monoclinic Cs2Zn10P3I13 (Cm)
functional: r2SCAN+rVV10
ΔEf: -0.74 eV atom⁻¹